r2SCAN+D3(BJ) run on orthorhombic NbReS2Te2 [Pmn21] finished: V/N = 22 Å³ per atom
PBEsol+D3(BJ) run on Bi3Sb [R3m], +0.5% biaxial strain in the (0001) plane finished: lowest zone-center optical phonon frequency (negative if imaginary) = 58.35 1/cm